Task: estimate the r2SCAN+rVV10 result for the Si2H6/β-Ga2O3(010) adsorption system, bare surface (undissociated, 0.73 molecules/nm²) (remark: the surface is metastable, as it has a lower form; at best metastable, as a reacted form is lower in r2SCAN+rVV10).
Answer: shortest bond from adsorbate H to surface Ga 1.88 Å, largest change in Si-H bond length on adsorption 0.038 Å and largest change in Si-Si bond length on adsorption 0.000 Å